DFT results

With DFT (r2SCAN), we obtain for CsSbH (C2/m, #12) a volume per atom of 35.5 Å³ per atom.

With r2SCAN+D3(BJ), we obtain for GeH4 (I-43m, #217) (at 1 GPa) a volume per atom of 12.3 Å³ per atom.